Sc at the Σ7 (321)[-111] symmetric tilt grain boundary in bcc Mo (one solute atom per 0.93 nm²) was studied in GGA-PBEsol (remark: only its sign in r2SCAN was checked against measurements), where its Rice-Wang change in the work of separation per solute atom (negative if embrittling) (solute left where the cleavage finds it) equals -0.31 eV.

the Ti-for-Ni substitution at the coincidence-type interphase boundary between (110)-oriented NiAl and (0001)-oriented Ru (area per solute 0.93 nm², surface cell ratio 8:15, relative rotation 30°, residual Ru strain -0.2% / -2.2%) was studied in GGA-PBEsol (remark: the same calculation in r2SCAN missed its lab check; an idealized interface, with no sites tried inside the Ru; the conductor would break within itself first), where its Rice-Wang change in the work of separation per solute atom (negative if embrittling) (solute on the Ru fracture surface) equals 0.37 eV.

Cr at the coincidence interface of Ir(111) with Ti-terminated TiN(111) (one solute atom per 1.02 nm², matched at 16:13 surface cells, rotated by 13.9°, TiN strained by 0.8% and 0.8%) was studied in r²SCAN (remark: this method missed its lab check; an idealized interface, with no sites tried inside the TiN; the conductor would break within itself first), where its Rice-Wang change in the work of separation per solute atom (negative if embrittling) (solute on the Ir fracture surface) equals -0.36 eV and its change in the work of separation per area (solute on the Ir fracture surface) equals -0.06 J/m².

Within GGA-PBEsol, Mo substituting for Al at the Σ3 (112)[1-10] symmetric tilt grain boundary in IrAl with the CsCl structure (one segregated atom for every 0.88 nm² of boundary) (remark: not checked against measurements) is found to have a Rice-Wang change in the work of separation per solute atom (negative if embrittling) (solute left where the cleavage finds it) of 0.31 eV.

Within r²SCAN, Ti at the Cu(111)/Ta-terminated rock-salt TaN(111) coincidence interface (one impurity atom per 0.72 nm², near-coincidence match of 13:9 surface cells, in-plane rotation 13.9°, misfit accommodated by straining TaN -2.3% and -2.3%) (remark: this method missed its lab check; an idealized interface, with no sites tried inside the TaN; the partner has distorted; the conductor would break within itself first) is found to have a Rice-Wang change in the work of separation per solute atom (negative if embrittling) (solute on the TaN fracture surface) of 0.01 eV and a change in the work of separation per area (solute on the TaN fracture surface) of 0.00 J/m².

Within GGA-PBEsol, Mg solute at the Σ3 (111)[1-10] STGB in fcc Rh (one segregated atom for every 0.75 nm² of boundary) (remark: only its sign in r2SCAN was checked against measurements) is found to have a Rice-Wang change in the work of separation per solute atom (negative if embrittling) (solute at its most stable site on either fracture surface) of -0.69 eV.

Nb solute at the Σ5(210)[001] STGB in fcc Ir (one segregated atom for every 0.83 nm² of boundary) was studied in r²SCAN (remark: only its sign was checked against measurements; the fracture surfaces are metastable), where its Rice-Wang change in the work of separation per solute atom (negative if embrittling) (solute left where the cleavage finds it) equals 0.20 eV and its change in the work of separation per area (solute left where the cleavage finds it) equals 0.04 J/m².

Within GGA-PBEsol, C on the Si site at the coincidence interface between tetragonal MoSi2(110) and N-terminated TiN(111) (one impurity atom per 0.71 nm², near-coincidence match of 4:9 surface cells, in-plane rotation 0.1°, misfit accommodated by straining TiN 0.9% and 0.6%) (remark: the same calculation in r2SCAN missed its lab check; an idealized interface, with no sites tried inside the TiN; the fracture surfaces are metastable) is found to have a Rice-Wang change in the work of separation per solute atom (negative if embrittling) (solute on the MoSi2 fracture surface) of -0.84 eV.

N-doped Σ7 (321)[-111] symmetric tilt grain boundary in bcc W (one segregated atom for every 0.94 nm² of boundary) was studied in GGA-PBEsol (remark: only its sign in r2SCAN was checked against measurements), where its Rice-Wang change in the work of separation per solute atom (negative if embrittling) (solute at its most stable site on either fracture surface) equals -1.02 eV.

iron at the coincidence-lattice interface of molybdenum (110) with the titanium-terminated (111) face of TiN (one impurity atom per 0.98 nm², near-coincidence match of 14:13 surface cells, in-plane rotation 0.8°, misfit accommodated by straining TiN 0.2% and -2.7%) was studied in RPBE (remark: the same calculation in r2SCAN missed its lab check; an idealized interface, with no sites tried inside the TiN), where its Rice-Wang change in the work of separation per solute atom (negative if embrittling) (solute on the Mo fracture surface) equals -0.24 eV.

Zn substituting for Cu at the (211) twin boundary in θ-CuAl2 (one solute atom per 0.74 nm²) was studied in RPBE (remark: not checked against measurements), where its Rice-Wang change in the work of separation per solute atom (negative if embrittling) (solute at its most stable site on either fracture surface) equals -0.26 eV.

Within GGA-PBEsol, Sn segregated to the coincidence interface between Ru(0001) and Ta-terminated TaN(0001) in the WC structure (one impurity atom per 1.01 nm², near-coincidence match of 16:13 surface cells, in-plane rotation 13.9°, misfit accommodated by straining TaN 2.2% and 2.2%) (remark: the same calculation in r2SCAN missed its lab check; an idealized interface, with no sites tried inside the TaN; the conductor would break within itself first) is found to have a Rice-Wang change in the work of separation per solute atom (negative if embrittling) (solute on the Ru fracture surface) of -2.07 eV.

Within RPBE, Zr at the coincidence boundary between Cu (001) and TiN (001) (one impurity atom per 0.83 nm², near-coincidence match of 13:9 surface cells, in-plane rotation 33.7°, misfit accommodated by straining TiN 1.5% and 1.5%) (remark: the same calculation in r2SCAN missed its lab check; an idealized interface, with no sites tried inside the TiN) is found to have a Rice-Wang change in the work of separation per solute atom (negative if embrittling) (solute on the Cu fracture surface) of 1.29 eV.

Within rev-vdW-DF2, W substituting for Si at the coincidence interface of Si-terminated CoSi2(111) with two sheets of graphene (1 solute per 1.10 nm², 3:7 surface-cell coincidence, twist 10.9°, graphene strain 0.1% and 0.1%) (remark: the same calculation in r2SCAN missed its lab check; an idealized interface, with no sites tried inside the graphene) is found to have a Rice-Wang change in the work of separation per solute atom (negative if embrittling) (solute on the CoSi2 fracture surface) of -0.01 eV.